## K2NaAg3C6N6 in #162, neutral vacancy on the N sublattice (V_N), 36 atoms per supercell
r2SCAN+rVV10 results
remark: doubtful: differences from other cells or methods may come from unequal k-meshes, smearings or other settings
largest spin moment on one atom: 1.666 μB

## Sr3MgPd3 in Cmcm
DFT-PBEsol results
bulk modulus: 48 GPa

## TiPd2In (110) in #225, 6.7 Å thick
r2SCAN+rVV10+SOC results
remark: doubtful: it includes the strain energy of another functional's geometry
surface energy: 1.7 J/m²

## Y3CBi (100) in #127, 3.4 Å thick
DFT-r2SCAN results
density of states within about 0.2 eV of the Fermi level: 0.743 states/eV per atom

## Zn3Mo2O9 in #11, Cu on the Zn site (Cu_Zn) (site 3 of 3), 1 out of 6
DFT-HSE06 results
theoretical gap between filled and empty levels: 3.439 eV
net spin moment of the cell: 1 μB
largest spin moment on one atom: 0.771 μB

## Ti6InBi in Amm2
DFT-r2SCAN results
density of states within about 0.4 eV of the Fermi level: 1.189 states/eV per atom

## RuRhNiAl3 in #99
DFT-r2SCAN results
density of states within about 0.4 eV of the Fermi level: 0.289 states/eV per atom

## Cu2SnP2 in #164
DFT-HSE06 results
density of states within about 0.2 eV of the Fermi level: 0.333 states/eV per atom